Simulation summary

[BLYP] (0001) hexagonal Ta3Se4 surface (P6_3/m), film 8.5 angstroms in thickness: density of electronic states g(E) within roughly 0.2 eV on either side of the Fermi level = 0.784 states/eV per atom
[TASK] (010) monoclinic LuHOSe surface (P2_1/m), film 7.8 angstroms in thickness: EA = 1.01 eV